Calculated properties

crystal & space group & method & remark & magnetization M [μB per atom] \\
\hline
Mn3Co2Ge5 & Cmmm & r2SCAN & the magnetic order is undecided & 0.00 \\
V$_{3}$Fe$_{5}$Zn$_{2}$ intermetallic & Cm, no. 8 & r2SCAN & the magnetic order is undecided & 0.77 \\